{"formula": "non-crystalline In–Ga–Zn oxide with [In]:[Ga]:[Zn] = 2:1:1", "case": "O atom (bonded to 3 In and 1 Ga; 3.45 Å from the defect) at interstitial H (charge -1; as H on metal; nearest metals In at 1.8 Å, Zn at 2.0 Å, In at 2.8 Å, In at 2.9 Å and Ga at 2.9 Å)", "xc": "LAK on r²SCAN geometries", "remark": "such values missed their lab check; a learned potential made the glass; usually not the lowest form at this charge", "quadrupole coupling C_Q of ¹⁷O [MHz]": 3.92}
{"formula": "reduced-density amorphous InGaZnO₄ (ρ = 5.24 g cm⁻³)", "case": "O atom (bonded to 1 In, 1 Ga and 1 Zn at 1.80 to 2.19 Å), quenched sample no. 5, free of defects", "xc": "LAK on r²SCAN geometries", "remark": "such values missed their lab check; a learned potential made the glass", "quadrupole coupling C_Q of ¹⁷O [MHz]": -3.06}
{"formula": "amorphous In-Ga-Zn oxide (In:Ga:Zn = 1:3:2)", "case": "O atom (bonded to 1 In and 2 Ga; 3.23 Å from the defect) at an O vacancy holding two H (charge +2; as one H on metal and a hydroxyl; the missing O was bonded to 2 Ga and 1 Zn; nearest metals Ga at 1.7 Å, Zn at 1.9 Å, Ga at 2.5 Å, Ga at 3.1 Å and In at 3.5 Å)", "xc": "LAK on r²SCAN geometries", "remark": "such values missed their lab check; a learned potential made the glass", "quadrupole coupling C_Q of ¹⁷O [MHz]": 4.41}
{"formula": "In-Zn-O in the amorphous phase (In:Zn at. ratio 1:3)", "case": "O atom (bonded to 1 In and 3 Zn; 3.82 Å from the defect) at an O vacancy (charge 0; the missing O was bonded to 1 In and 3 Zn; nearest metals Zn at 1.4 Å, Zn at 1.8 Å, In at 2.0 Å, Zn at 2.5 Å and Zn at 3.1 Å)", "xc": "HSE06 on r²SCAN geometries", "remark": "such values missed their lab check; a learned potential made the glass; the structure isn't a minimum in HSE06", "quadrupole coupling C_Q of ¹⁷O [MHz]": 5.62}
{"formula": "non-crystalline In–Ga–Zn oxide with [In]:[Ga]:[Zn] = 4:2:3", "case": "O atom (bonded to 3 In and 1 Zn at 1.95 to 2.34 Å), quenched sample no. 3, free of defects", "xc": "r²SCAN with semicore states", "remark": "such values missed their lab check; a learned potential made the glass", "quadrupole coupling C_Q of ¹⁷O [MHz]": 2.75}
{"formula": "In-Ga-O in the amorphous phase (In:Ga at. ratio 3:1)", "case": "O atom (bonded to 3 In and 1 Ga at 1.86 to 2.33 Å), quenched sample no. 1, free of defects", "xc": "LAK on r²SCAN geometries", "remark": "such values missed their lab check; a learned potential made the glass", "quadrupole coupling C_Q of ¹⁷O [MHz]": -3.01}
{"formula": "In-Ga-O in the amorphous phase (In:Ga at. ratio 1:1)", "case": "O atom (bonded to 1 In and 2 Ga; 2.54 Å from the defect) at an O vacancy holding one H (charge -1; as H on metal; the missing O was bonded to 1 In and 2 Ga; nearest metals In at 1.5 Å, Ga at 1.7 Å, Ga at 2.7 Å, Ga at 3.5 Å and In at 3.7 Å)", "xc": "HSE06 on r²SCAN geometries", "remark": "such values missed their lab check; a learned potential made the glass; metals trap two of the electrons, and in HSE06 such forms are almost never as stable as charge +1", "quadrupole coupling C_Q of ¹⁷O [MHz]": 5.70}
{"formula": "non-crystalline In–Ga–Zn oxide with [In]:[Ga]:[Zn] = 2:1:2", "case": "O atom (bonded to 2 In, 1 Ga and 1 Zn; 2.85 Å from the defect) at an O vacancy holding one H (charge +1; as H on metal; the missing O was bonded to 2 Ga and 1 Zn; nearest metals Ga at 1.8 Å, Zn at 2.1 Å, Ga at 2.3 Å, Zn at 2.9 Å and In at 3.2 Å)", "xc": "LAK on r²SCAN geometries", "remark": "such values missed their lab check; a learned potential made the glass", "quadrupole coupling C_Q of ¹⁷O [MHz]": 3.23}
{"formula": "non-crystalline Ga₂O₃", "case": "O atom (bonded to 3 Ga; to 2 Ga without the defect; 2.41 Å from the defect) at interstitial H (charge -1; as H on metal; nearest metals Ga at 1.6 Å, Ga at 2.0 Å, Ga at 2.7 Å, Ga at 2.8 Å and Ga at 3.2 Å)", "xc": "r2SCAN meta-GGA", "remark": "such values missed their lab check; a learned potential made the glass; usually not the lowest form at this charge", "quadrupole coupling C_Q of ¹⁷O [MHz]": -3.99, "field-gradient asymmetry η": 0.76}
{"formula": "Ga-Zn-O in the amorphous phase (Ga:Zn at. ratio 2:1)", "case": "O atom (bonded to 3 Ga; 3.22 Å from the defect) at an O vacancy (charge +2; the missing O was bonded to 2 Ga and 1 Zn; nearest metals Zn at 2.6 Å, Ga at 2.9 Å, Ga at 3.0 Å, Ga at 3.1 Å and Ga at 3.2 Å)", "xc": "HSE06 on r²SCAN geometries", "remark": "such values missed their lab check; a learned potential made the glass", "quadrupole coupling C_Q of ¹⁷O [MHz]": 5.99}
{"formula": "amorphous In-Ga-Zn oxide (In:Ga:Zn = 1:1:4)", "case": "O atom (bonded to 1 In and 3 Zn; 3.00 Å from the defect) at an O vacancy holding one H (charge -1; as H on metal; the missing O was bonded to 1 In, 1 Ga and 2 Zn; nearest metals Zn at 1.6 Å, In at 1.6 Å, Zn at 2.1 Å, Zn at 2.4 Å and Ga at 2.9 Å)", "xc": "LAK on r²SCAN geometries", "remark": "such values missed their lab check; a learned potential made the glass; it may ionize in a larger cell; metals trap two of the electrons, and in HSE06 such forms are almost never as stable as charge +1", "quadrupole coupling C_Q of ¹⁷O [MHz]": -0.98}
{"formula": "non-crystalline In–Ga–Zn oxide with [In]:[Ga]:[Zn] = 10:1:1", "case": "O atom (bonded to 3 In and 1 Ga; 3.84 Å from the defect) at interstitial H (charge -1; as a hydroxyl; nearest metals In at 2.6 Å, In at 2.6 Å, In at 2.6 Å, In at 2.7 Å and In at 3.4 Å)", "xc": "r2SCAN meta-GGA", "remark": "such values missed their lab check; a learned potential made the glass; it may ionize in a larger cell; metals trap two of the electrons, and in HSE06 such forms are almost never as stable as charge +1", "quadrupole coupling C_Q of ¹⁷O [MHz]": 2.39, "field-gradient asymmetry η": 0.87}